{"formula": "glassy Si2N2O", "case": "reaction Si-O + H2O → Si-OH + H-O of one molecule with one Si-O bond, one representative site, d(Si–O) = 1.64 Å, ∠Si–O–Si = 114°, attacked Si bound to 1 O + 3 N, leaving O to 2 Si", "xc": "r2SCAN+rVV10", "remark": "a learned potential made the glass; the attacked bond doesn't fully break", "transition-state ΔZPE with respect to the free molecule and the bare glass [eV]": 0.04}
{"formula": "Si32P4O74 supercell representing PSG with Si/P = 8", "case": "reaction P-O + H2O → P-OH + H-O of one molecule with one P-O bond, attack on P with 4 O ligands, at one bond of length 1.56 Å selected for a low TS, leaving O attached to 1 P and 1 Si at 153° relative to the bond", "xc": "r2SCAN+rVV10", "remark": "the glass is a bond-switching model; other bonds change too; the highest of 2 saddles; the H passes by way of another atom; rough, as the saddle's unstable mode wasn't resolved; a higher saddle may lie on the way", "transition-state ΔZPE with respect to the free molecule and the bare glass [eV]": 0.08}
{"formula": "Si(100)-(2×1) slab fully Cl-capped at the dimers, one Cl per dimer atom", "case": "etch step (*Ge)2SiCl2 + Cl(g) → (*Ge)SiCl3 + *Ge• (Cl• breaking the Si-Ge back bond, from the Si side; once the site has reacted with 1 Cl2; Ge in place of two of the site's Si neighbours), simulation cell with a 1.18 nm² cross-section parallel to the surface", "xc": "r2SCAN+rVV10", "remark": "includes the strain of a crowded layer; the saddle may be that of another motion; without the halogen atom's spin-orbit coupling", "ZPE correction to the transition-state energy (vs. separated reactants) [eV]": 0.01}
{"formula": "hydroxylated monoclinic ZrO2(-111), with 4.5 bridging OH per nm²", "case": "reaction C4H9S* + H2 → BuSH + H* at a full inhibitor layer of butanethiol (bound by BuSH + OH* → C4H9S* + H2O; 3.0 per nm²), 1.33 nm² cell", "xc": "r2SCAN+rVV10", "remark": "the reference surface relaxed to a lower form; the surface rearranged as it relaxed", "ZPE correction to the transition-state energy, relative to the separated reactants [eV]": 0.10}
{"formula": "amorphous SiO2 with 4.1 F per nm²", "case": "etch step (*O)SiF3 + HF(g) + NH3(g) → *OH + NH3(g) + SiF4(g) (HF breaking the last Si-O back bond, with NH3 as the proton's relay; once the site has reacted with 1 HF), at the Si that starts bonded to F at 1.56, F at 1.57, F at 1.57 and O at 1.61 Å, whose 1.61 Å bond breaks, 1.45 nm² cell", "xc": "r2SCAN+rVV10", "remark": "one patch of a glass that a learned potential made; one site of one small amorphous model; the saddle covers only a later part of the step; the surface is metastable, as it has a lower form", "zero-point energy correction to the TS energy with respect to the isolated reactants [eV]": 0.18}
{"formula": "Si40O40N18C10H14 model of amorphous SiOCN with 11 at.% hydrogen", "case": "reaction Si-N + H2O → Si-OH + H-N of one molecule with one Si-N bond, cleavage of one typical 1.72 Å bond between the attacked Si (bonded to 2 O, 2 N) and N (bonded to 3 Si, at 122° and 127° to the cleaved bond)", "xc": "r2SCAN+rVV10", "remark": "the glass is a bond-switching model; the attacked bond doesn't fully break", "transition-state ΔZPE with respect to the free molecule and the bare glass [eV]": 0.00, "zero-point vibrational energy correction to the reaction energy (isolated molecule and bare glass as reactants) [eV]": 0.12}
{"formula": "Si28B24N54C8H10 model of amorphous SiBCN with 8 at.% hydrogen", "case": "reaction Si-C + H2 → Si-H + H-C of one molecule with one Si-C bond, one 1.82 Å bond picked for low TS energy, with 3 N and 1 C on the attacked Si and 1 B and 2 Si on the leaving C, whose other bonds make 106° and 133° with the reacting bond", "xc": "r2SCAN+rVV10", "remark": "the glass is a bond-switching model; other bonds change too; this glass's gap and easiest reactions may be those of defects; the attacked bond doesn't fully break; counted from a lower form of the glass", "transition-state ΔZPE with respect to the free molecule and the bare glass [eV]": 0.06, "zero-point vibrational energy correction to the reaction energy (isolated molecule and bare glass as reactants) [eV]": 0.23}
{"formula": "borophosphosilicate glass (BPSG) with 3 B and 2 P atoms per 14 Si atoms (Si28B6P4O75 cell)", "case": "reaction P-O + H2 → P-H + H-O of one molecule with one P-O bond, at one 1.57 Å bond selected for low product energy, attacked P coordinated by 4 O, leaving O by 1 P and 1 Si, P–O–Si angle 163°", "xc": "r2SCAN+rVV10", "remark": "the glass is a bond-switching model; the highest of 2 saddles; the H passes by way of another atom; a higher saddle may lie on the way", "transition-state ΔZPE with respect to the free molecule and the bare glass [eV]": 0.10}
{"formula": "α-phase Al2O3(0001) surface after hydroxylation, with an areal density of bridging OH of 15.3 nm⁻²", "case": "reaction O-H* + HfI4 → O-HfI3* + HI (first ligand exchange), cell cross-section 1.37 nm² parallel to the surface", "xc": "r2SCAN+rVV10", "ZPE correction to the transition state energy, referenced to the separated reactants [eV]": -0.20, "change in zero-point energy from the separated reactants to the separated products [eV]": -0.18}
{"formula": "hydrogenated amorphous silicon carbon nitride (SiCN:H) with 39 at.% H (model composition Si36N22C28H54)", "case": "reaction Si-C + H2S → Si-SH + H-C of one molecule with one Si-C bond, scission of one 1.92 Å bond chosen for its low-lying transition state, with 2 N and 2 C around the attacked silicon and 1 H and 3 Si around the leaving carbon, whose other bonds lie 93°, 102° and 146° from it", "xc": "r2SCAN+rVV10", "remark": "the glass is a bond-switching model; a higher saddle may lie on the way", "transition-state ΔZPE with respect to the free molecule and the bare glass [eV]": 0.03}
{"formula": "silicon-rich hydrogenated amorphous silicon nitride (SiN:H) with 13% H (modelled as Si52N56H16)", "case": "reaction Si-Si + H2O → Si-OH + H-Si of one molecule with one Si-Si bond, at one 2.26 Å bond picked for a low transition state, with the attacked Si bonded to 3 N and 1 Si, and the leaving Si to 3 N and 1 Si at angles of 96°, 109° and 122° to the bond", "xc": "r2SCAN+rVV10", "remark": "the glass is a bond-switching model; the highest of 2 saddles", "transition-state ΔZPE with respect to the free molecule and the bare glass [eV]": -0.04}
{"formula": "glassy Si4O5N2", "case": "reaction Si-O + H2O → Si-OH + H-O of one molecule with one Si-O bond, at one 1.67 Å bond selected for a low product energy, attacked Si coordinated by 3 O and 1 N, leaving O by 2 Si, Si–O–Si angle 91°", "xc": "r2SCAN+rVV10", "remark": "a learned potential made the glass; the highest of 3 saddles; rough, as the saddle's unstable mode wasn't resolved", "transition-state ΔZPE with respect to the free molecule and the bare glass [eV]": 0.11}
{"formula": "glassy Si3N4", "case": "reaction Si-N + HF → Si-F + H-N of one molecule with one Si-N bond, one scissile bond of 1.78 Å selected for a low-lying transition state, with 4 N around the target Si and 3 Si around the leaving N, whose other bonds are at 116° and 125° to it", "xc": "r2SCAN+rVV10", "remark": "a learned potential made the glass; the attacked bond doesn't fully break", "transition-state ΔZPE with respect to the free molecule and the bare glass [eV]": -0.02, "zero-point vibrational energy correction to the reaction energy (isolated molecule and bare glass as reactants) [eV]": 0.15}
{"formula": "glassy InGaZnO4", "case": "reaction In-O + H2O → In-OH + H-O of one molecule with one In-O bond, for one 2.19 Å In–O linkage taken as typical, its attacked In having 6 bonds to O and its outgoing O bridging 4 In at 108°, 112° and 139° to the linkage", "xc": "r2SCAN+rVV10", "remark": "a learned potential made the glass; the attacked bond doesn't fully break", "transition-state ΔZPE with respect to the free molecule and the bare glass [eV]": -0.01}
{"formula": "glassy HfSiO4", "case": "reaction Hf-O + H2 → Hf-H + H-O of one molecule with one Hf-O bond, for one 2.07 Å bond chosen as representative, with 6 O around the Hf under attack and 1 Si plus 2 Hf around the leaving O, at 100° and 141° to the bond", "xc": "r2SCAN+rVV10", "remark": "a learned potential made the glass; rough, as the saddle's unstable mode wasn't resolved; the attacked bond doesn't fully break", "transition-state ΔZPE with respect to the free molecule and the bare glass [eV]": 0.22}
{"formula": "OSG network (SiCOH) of composition Si32C16O48H32 whose bridging units are 25% CH2", "case": "reaction Si-C + H2 → Si-H + H-C of one molecule with one Si-C bond, one bond chosen for product stability, 1.87 Å long, coordination 2 O + 2 C at the attacked Si and 2 H + 2 Si at the leaving C, angles to the bond at that C 107°, 111°, 116°", "xc": "r2SCAN+rVV10", "remark": "the glass is a bond-switching model; other bonds change too", "transition-state ΔZPE with respect to the free molecule and the bare glass [eV]": 0.12}